DFT results

formula, system, theory, remark, result
"In-Ga-Zn oxide (amorphous, 3:2:1 metal atomic ratio)", "O atom (bonded to 3 In and 1 Ga; 3.08 Å from the defect) at an O vacancy (charge 0; the missing O was bonded to 3 In and 1 Ga; nearest metals Ga at 1.6 Å, In at 2.0 Å, In at 2.6 Å, In at 2.6 Å and In at 3.6 Å)", LAK on r2SCAN geometries, such values missed their lab check; a learned potential made the glass, C_Q(¹⁷O) -2.21 MHz
amorphous In-Zn oxide (In:Zn = 2:1), "O atom (bonded to 2 In and 1 Zn; 2.96 Å from the defect) at an O vacancy holding one H (charge +1; as H on metal; the missing O was bonded to 4 In; nearest metals In at 1.9 Å, In at 2.4 Å, In at 2.4 Å, In at 2.8 Å and Zn at 3.5 Å)", LAK on r2SCAN geometries, such values missed their lab check; a learned potential made the glass, C_Q(¹⁷O) 4.10 MHz
amorphous gallium zinc oxide with an atomic Ga:Zn ratio of 2:1, "O atom (bonded to 2 Ga and 1 Zn; 3.34 Å from the defect) at an O vacancy (charge 0; the missing O was bonded to 2 Ga and 1 Zn; nearest metals Zn at 1.5 Å, Ga at 1.6 Å, Ga at 1.8 Å, Ga at 3.1 Å and Ga at 3.3 Å)", HSE06 on r2SCAN geometries, such values missed their lab check; a learned potential made the glass, C_Q(¹⁷O) 4.83 MHz
amorphous In-Ga oxide (In:Ga = 1:1), "O atom (bonded to 2 In and 1 Ga at 1.88 to 2.32 Å), defect-free, quenched sample 7", r²SCAN, such values missed their lab check; a learned potential made the glass, C_Q(¹⁷O) 7.25 MHz; η_Q 0.23